- GaMnGe [P4/nmm], $\mathrm{Co_{Ge}}$, 1 in 8: HSE06 DOS within ~0.4 eV of E$_{F}$ 0.286 states/eV per atom, spin polarisation in the vicinity of the Fermi level -17.18 %, M$_{tot}$ per cell 27.59 μB, maximum local spin moment 3.545 μB